Computed values

At the DFT-PBEsol level, La2YIn3S6 in C2/m shows a CBM effective mass of 0.74 m₀.

At the DFT-PBEsol level, Sr2CuGaO3S in P4/nmm (+3.6% shear strain between [001] and [110]) shows a CBM effective mass of 0.26 m₀.

At the HSE06+D3 level, C₂H₄S₂ in Pna2₁ (+2.25% [010]/[100] shear strain) (remark: doubtful: the cell may not be fully relaxed) shows a CBM effective mass of 2.42 m₀.

According to DFT-r2SCAN, ZnCd₃Te₂Se₂ in Pm (58% unlike-species pairs, P1 ordering) has a CBM effective mass of 0.10 m₀.

According to r²SCAN+rVV10, C₇H₈Te in P2₁ (keeping the C₇H₈Se lattice) (remark: doubtful) has a CBM effective mass of 2.27 m₀.

At the TASK level, MgSiN₂ in Cm (keeping the MgGeN₂ lattice) shows a CBM effective mass of 0.33 m₀.

According to DFT-r2SCAN, K2SI3Br3 in Fmm2 (+2.4% biaxial strain in the (001) plane, other dimensions held) has a CBM effective mass of 0.31 m₀.

At the DFT-r2SCAN level, CuGa2PS2 in I-4m2 shows a CBM effective mass of 0.18 m₀.

According to DFT-PBEsol, LaZrNbO6 in P-31c (on the lattice of LaTiNbO6) has a CBM effective mass of 1.57 m₀.

According to DFT-PBEsol, Cd₄SSe₂Te in P4̄m2 has a CBM effective mass of 0.05 m₀.

At the r²SCAN+D3(BJ) level, InSbSSe₂ in P3m1 (uniaxial [112̄0] strain of +1%) shows a CBM effective mass of 0.18 m₀.

According to DFT-r2SCAN, Hg₂Cd₅S₆Se in R3m has a CBM effective mass of 0.08 m₀.